DFT results

Q: What does DFT (PBEsol) give for the band of the N-H stretch of hydrogen-bonded NH2 bonded to two Si (the higher in wavenumber of 2 such; one mode per cell) at the reacting site after the step N-H* + MoCl5 → N-MoCl4* + HCl on β-Si₃N₄(0001) (NH₂: 6.0 nm⁻², NH: 6.0 nm⁻²) (1.5 nm² cell) (remark: such values missed their lab check in r2SCAN+rVV10; the product may have lower forms)?
A: The harmonic frequency ω is 2989 cm⁻¹.

Q: What does rev-vdW-DF2 give for the band of the rock of SiH3 bonded to Si (2 modes per cell) at the reacting site after the step Si2H6(g) → Si2H5* + H* (at an adatom and the nearest rest atom (bare Si and bare Si)) on clean Si(111)-2×2 with adatoms (1.5 nm² cell) (remark: the product may have lower forms)?
A: The intensity-weighted average harmonic wavenumber is 488 cm⁻¹.

Task: estimate the DFT (PBEsol) result for the band of the O-H stretch of hydrogen-bonded OH bonded to Si (the highest in wavenumber of 3 such; one mode per cell) at the reacting site before the step O-H* + O-Hf(C5H5)(NMe2)2* → (O)2Hf(C5H5)(NMe2)* + HNMe2 (earlier: HfCp(NMe2)3 binds at O-H and loses NMe2 as HNMe2) on OH-terminated amorphous SiO₂ (4.1 OH nm⁻²) (1.5 nm² cell) (remark: such values missed their lab check in r2SCAN+rVV10; one small patch, and a learned potential made the glass).
Answer: harmonic frequency ω 3292 cm⁻¹

Task: estimate the HSE06 at r2SCAN's lattice result for a nearest-neighbor Hᵢ–Sc(Si) pair in 4H-SiC (4H polytype, charge -2, Cs symmetry, local vibrational mode: the 2nd highest of 3).
Answer: harmonic frequency calculated in the 96-atom host supercell with one k-point 1337 cm⁻¹